revTPSS gives Ni2PBr (P3m1) a magnetic moment of 0.19 μB per atom.

LDA gives hafnium tungsten vanadium oxide (Hf₂WVO₈) (Cmmm, #65) (-1% biaxial strain parallel to (100)) a magnetic moment of 0.24 μB per atom.

LDA gives Fe₂CoNi intermetallic (Imm2, #44) a magnetic moment of 1.66 μB per atom.

LDA predicts that lead ruthenium tantalum oxide (Pb₂RuTaO₆) (Pmm2, #25) has a magnetic moment of 0.09 μB per atom.

r2SCAN predicts that magnesium nickel titanium oxide (MgNiTi₂O₆) (R3, #146) (+2% biaxial strain parallel to (0001)) has a magnetic moment of 0.20 μB per atom.

r2SCAN predicts that gaspéite (NiCO₃) (-0.5% biaxial strain parallel to (0001)) has a magnetic moment of 0.00 μB per atom.

PBEsol gives manganese cobalt copper germanide (Mn₂CoCuGe₂) (P6̄m2, #187) a magnetic moment of 0.87 μB per atom.

PBE predicts that Fe₂PdZn intermetallic (P4/mmm, #123) (remark: not the ground state) has a magnetic moment of 0.00 μB per atom.

PBEsol predicts that FePtMn₆ intermetallic (Cmcm, #63) (remark: doubtful) has a magnetic moment of 0.21 μB per atom.

PBE predicts that Fe₅PtNi₄ intermetallic (P4/mmm, #123) (sheared by +5.4% between the [100] and [001] axes) has a magnetic moment of 1.64 μB per atom.

LDA gives magnesium nickel oxide (MgNiO₂) (R3̄m, #166) a magnetic moment of 0.50 μB per atom.

LDA predicts that alpha-Fe has a magnetic moment of 2.03 μB per atom. As measured, it has a saturation moment per atom of 2.2 μB (bulk).

r2SCAN gives calcium vanadium oxide (Ca₃V₂O₇) (Cmc2₁, #36) a magnetic moment of 0.00 μB per atom.

PBE predicts that TiNaNBr (R3m, #160) (-1% biaxial strain parallel to (112̄0)) has a magnetic moment of 0.24 μB per atom.

RPBE predicts that β-MnSe (remark: not the ground state) has a magnetic moment of 2.47 μB per atom.

r2SCAN gives MnFeCoNi intermetallic (P4mm, #99) a magnetic moment of 2.12 μB per atom. Experiment gives MnFeCoNi (fcc, Fm-3m) a saturation moment per atom of 0.19 μB (as-cast, not at 0 K).

PBEsol gives titanium bismuth iron oxide (TiBiFe₂O₆) (R3, #146) (pressurized to 12 GPa) a magnetic moment of 0.00 μB per atom.

PBE gives MoVSe₃Te (P3m1, #156) (lattice parameters set to WMoSe₃Te values) a magnetic moment of 0.14 μB per atom.

PBEsol gives niobium molybdenum oxide (NbMoO₅) (Amm2, #38) (remark: doubtful) a magnetic moment of 0.09 μB per atom.

r2SCAN predicts that BiPrSe₂Cl₂ (P4mm, #99) has a magnetic moment of 0.33 μB per atom.

PBEsol gives FeCoNi2 (R3m) a magnetic moment of 1.42 μB per atom.

PBE predicts that CoSrOS (Pmmm, #47) (pressurized to 6 GPa) has a magnetic moment of 0.53 μB per atom.

r2SCAN gives GeNi₂O₄ (I4̄2m, #121) a magnetic moment of 0.57 μB per atom.

PBEsol predicts that Co (Fm-3m) has a magnetic moment of 1.65 μB per atom. Measurements on it find a saturation moment per atom of 1.75 μB (fcc).

PBEsol gives PtCuNi (F-43m) a magnetic moment of 0.32 μB per atom.

PBEsol gives strontium ruthenium niobium oxide (Sr₂RuNbO₆) (I4/m, #87) (-0.75% biaxial strain parallel to (001)) a magnetic moment of 0.10 μB per atom.

HSEsol predicts that cubic double perovskite OsCaBa₂O₆ (pressurized to 12 GPa) has a magnetic moment of 0.20 μB per atom.

PBE+U predicts that rubidium thallium chromium oxide (RbTl₂CrO₃) (Pnma, #62) has a magnetic moment of 0.42 μB per atom.

PBE gives Fe4CoNi (Pm) a magnetic moment of 2.04 μB per atom.

PBE+U gives SrMn3Ir4O12 (Im-3) a magnetic moment of 0.55 μB per atom.

PBEsol predicts that Ni (ferromagnetic order) has a magnetic moment of 0.63 μB per atom. Experimentally, Ni (Fm-3m) has a saturation moment per atom of 0.6 μB (bulk).

LDA gives LaMnRuSi2 (I-4m2) (+1.5% uniaxial strain along [100]) a magnetic moment of 0.46 μB per atom.